DFT-r2SCAN predicts that interstitial F diffusion in TiSi (Pnma, no. 62) (highest saddle point on the [010] migration path, F adjacent to 1 Si and 2 Ti) has an energy ħω of the lower of the two F modes transverse to the diffusion path (frozen lattice) of 55 meV and an energy ħω of the higher of the two F modes transverse to the diffusion path (frozen lattice) of 63 meV.
DFT-r2SCAN predicts that interstitial F in TiSi2 (Fddd) (another low site, F next to 2 Si and 1 Ti, host Si displaced off the lattice sites, 1.14 Å from the nearest ideal Si site) has a smallest ħω of the three localized F modes in a rigid host lattice of 25 meV, a F LVM energy (middle of 3 modes, fixed host) of 36 meV and an energy of the highest of the three local vibrational modes of F in a frozen host lattice of 44 meV.
DFT-r2SCAN gives the V_Ta–F complex in TaN (P-62m, no. 189) (lowest-energy Ta site, F coordinated by 3 Ta and 6 N) a smallest ħω of the three localized F modes in a rigid host lattice of 50 meV, a F LVM energy (middle of 3 modes, fixed host) of 61 meV and an energy of the highest of the three local vibrational modes of F in a frozen host lattice of 68 meV.